Q: What does r²SCAN give for CrMnRhGe (F-43m)?
A: The real part of the dielectric constant at a wavelength of 633 nm is 13 and the imaginary dielectric function ε_2(633 nm) is 18.

Q: What does HSE06 give for CsCuIrBr6 (C2)?
A: The largest magnitude of the magnetisation integrated over one Cu-centred atomic sphere is 0.60 μ_B.

Q: What does r²SCAN give for V11Pt (Immm)?
A: The nearest-neighbour V–V distance is 2.50 angstrom and the nearest-neighbour bond length d(V–Pt) is 2.63 angstrom.

Task: estimate the HSE06 result for Ag2AlAsS4 (P1, no. 1).
Answer: calculated band gap 2.35 eV

Q: What does r²SCAN give for Y4RuCd (F-43m, no. 216)?
A: The real part of the dielectric constant at a wavelength of 633 nm is 5.2 and the imaginary dielectric function ε_2(633 nm) is 21.

Q: What does r2SCAN+SOC give for CaAsO2Br (P21/m, no. 11)?
A: The VB spin splitting is 0.00 meV, the coefficient α of the SOC-induced valence-band spin splitting is 0.00 eV Å, the SOC-induced conduction-band spin splitting is 0.00 meV and the conduction-band spin-splitting coefficient α is 0.00 eV Å.

Q: What does r2SCAN+rVV10 give for KTlSn2Br6 (R3, no. 146)?
A: The average K Bader charge is 0.87 e, the average Tl Bader charge is 0.72 e, the average Sn Bader charge is 1.17 e and the average Br Bader charge is -0.65 e.

Q: What does r2SCAN+U give for Rb3CaNp2O9 (P3m1, no. 156)?
A: The calculated minimum direct energy gap is 1.42 eV and the calculated band gap with SOC is 1.01 eV.

Q: What does r2SCAN+U give for Mn6O11F (Amm2, no. 38)?
A: The slope of ln(magnetic moment) vs. ln(volume) is 0.53 and the hydrostatic bulk modulus is 223 GPa.

Q: What does r2SCAN+rVV10 give for Sr2RhSb2 (C2/m, no. 12)?
A: The unscreened intraband plasma energy is 2.89 eV, the minimum unscreened plasma energy over polarizations is 1.99 eV, the lowest-energy plasmon is 12.81 eV, the opaque-surface solar absorptance α_sol is 55 %, the visible light transmittance of a 10 nm film is 44 % and the energy width ΔE of the hyperbolic window is 0.00 eV.

Task: estimate the r²SCAN result for the 189Os Mössbauer spectrum of NaBa3Os2O9 (P63/mmc).
Answer: Os isomer shift relative to a ¹⁸⁹Ir source -0.85 mm/s

Q: What does r²SCAN give for CaSnGe2O6 (C2/c, no. 15)?
A: The density-of-states mass of conduction electrons is 1.9 m_0, the N_c at 300 K is 6.6e+19 per cm³, the energy of the next conduction band above the lowest one is 0.55 eV, the m_h* is 1.3 m_0, the hole density-of-states effective mass is 1.3 m_0 and the VB effective density of states at 300 K is 3.8e+19 per cm³.

Q: What does r²SCAN give for Y2Zr2O7 (C2/m, no. 12)?
A: The effective mass of electrons is 0.52 m_0.

Task: estimate the r²SCAN result for Ir2In3 (P-3m1).
Answer: DOS at the Fermi level 0.61 per eV per atom

Q: What does r²SCAN give for AgPtInO4 (Imma, no. 74)?
A: The compression modulus is 137 GPa.

Q: What does r2SCAN+rVV10 give for ordered Ta5Se0.5S1.5 (P4mm, no. 99)?
A: The CIELAB lightness is 77, the colour parameter a* is -1, the CIELAB yellow-blue coordinate b* is 8 and the colour coordinate C* (CIELAB) is 8.

Q: What does r2SCAN+rVV10 give for Bi3Te2Cl10 (P-1, no. 2)?
A: The average Bi Bader charge is 1.76 e, the average Te Bader charge is 0.39 e and the average Cl Bader charge is -0.60 e.

Q: What does r²SCAN give for SbO(AsO4) (P212121, no. 19)?
A: The hydrostatic bulk modulus is 64.7 GPa.

Q: What does r2SCAN+U+rVV10 give for NaAg2CrBr6 (R3, no. 146)?
A: The net magnetic moment μ is 0.30 μB/atom.

Q: What does r²SCAN give for Cu2HgSiSeS3 (Cm, no. 8)?
A: The compression modulus is 76 GPa.

Q: What does r²SCAN give for SrCaGa (I4mm, no. 107)?
A: The principal EFG component V_zz at the Sr site is -0.89 ×10²¹ V/m², the Sr quadrupolar asymmetry parameter η_Q is 0.00, the modulus of the strontium nuclear quadrupole coupling e²Qq/h is 6.54 MHz, the frequency of the uppermost Sr NQR line is 1.09 MHz, the principal EFG component V_zz at the Ca site is 0.78 ×10²¹ V/m² and the Ca quadrupolar asymmetry parameter η_Q is 0.00.

Q: What does r²SCAN give for BaMo2O4(PO4)2 (P21/c)?
A: The G-modulus is 38.2 GPa, the Young's modulus (Y) is 95.3 GPa, the Poisson's coefficient ν is 0.25, the D_calc is 4.22 g/cm^3, the hydrostatic bulk modulus is 58.5 GPa and the universal elastic anisotropy (A_U) is 1.5.

Q: What does r2SCAN+U give for CuOsF6 (P-31c, no. 163)?
A: The average Cu Bader charge is 1.06 e, the average Os Bader charge is 2.66 e and the average F Bader charge is -0.62 e.

Task: estimate the r2SCAN+rVV10 result for ZnGa2Te3S (P1, no. 1).
Answer: principal EFG component V_zz at the Zn site 1.19 ×10²¹ V/m², Zn quadrupolar asymmetry parameter η_Q 0.99, modulus of the zinc nuclear quadrupole coupling e²Qq/h 3.52 MHz, frequency of the uppermost Zn NQR line 0.933 MHz, principal EFG component V_zz at the S site -10.1 ×10²¹ V/m² and S quadrupolar asymmetry parameter η_Q 0.48

Task: estimate the r2SCAN+U result for Li2Mn5O10 (P-1, no. 2).
Answer: energy separation to the next valence band of the same spin 0.68 eV

Task: estimate the r²SCAN result for BaPt2In2 (I4/mmm, no. 139).
Answer: D(E_F) with spin-orbit interaction 0.39 per eV per atom

Q: What does r2SCAN+rVV10 give for Ba2YbInSe5 (Cmc21, no. 36)?
A: The Fermi-level DOS projected onto Ba 5d orbitals (per eV per Ba atom) is 0.013, the Fermi-level DOS projected onto Yb 5d orbitals (per eV per Yb atom) is 0.014, the Fermi-level DOS projected onto Yb 4f orbitals (per eV per Yb atom) is 0.86, the Fermi-level DOS projected onto In 5s orbitals (per eV per In atom) is 0.001, the Fermi-level DOS projected onto In 5p orbitals (per eV per In atom) is 0.003 and the Fermi-level DOS projected onto Se 4p orbitals (per eV per Se atom) is 0.12.

Task: estimate the r²SCAN result for Mg2Ni3Ir (P63/mmc, no. 194).
Answer: nearest-neighbour Ni–Ni distance 2.34 angstrom, nearest-neighbour bond length d(Ni–Ir) 2.48 angstrom and nearest-neighbour bond length d(Mg–Ir) 2.82 angstrom

Q: What does r²SCAN give for Mg5Pd6Pt (Immm, no. 71)?
A: The CIELAB lightness is 82, the colour parameter a* is 1, the CIELAB yellow-blue coordinate b* is 4 and the colour coordinate C* (CIELAB) is 4.

Q: What does r²SCAN give for Ba3SrPd (Pm-3m)?
A: The ΔH_f is -0.26 eV atom⁻¹.

Task: estimate the r2SCAN+U+rVV10 result for NiS2O6F2 (P-3).
Answer: net magnetic moment μ 0.18 μB/atom

Q: What does r²SCAN give for CaAg2Au4Ga (R-3m)?
A: The average Ca Bader charge is 1.43 e, the average Ag Bader charge is 0.07 e, the average Au Bader charge is -0.57 e and the average Ga Bader charge is 0.71 e.